DFT (PBEsol) gives a neutral Cu-on-B antisite (site 2 of 4) in Li6CuB4O10 (space group P1) (42-atom cell) a mean outward shift of the defect site's first shell of neighbours of 0.312 Å and a largest shift of a host atom of 0.704 Å.